Simulation summary

## zircon-type ZrSiO4, In(Si)
DD-RSH-CAM results
remark: this charge state isn't settled
distance from the In atom to its nearest neighbour, O (charge +3): 1.95 Å
displacement of the In atom from the lattice site (charge +3): 1.70 Å
distance from the In atom to its nearest neighbour, O (charge +2): 1.93 Å
displacement of the In atom from the lattice site (charge +2): 1.45 Å
distance from the In atom to its nearest neighbour, O (charge -1): 1.95 Å
displacement of the In atom from the lattice site (charge -1): 0.01 Å

## ordered Hf0.5Zr0.5O2 (P-1, No. 2), In(Zr), ordered alloy
DD-RSH-CAM results
remark: this charge state isn't settled
distance from the In atom to its nearest neighbour, O (charge +3): 2.07 Å
displacement of the In atom from the lattice site (charge +3): 0.27 Å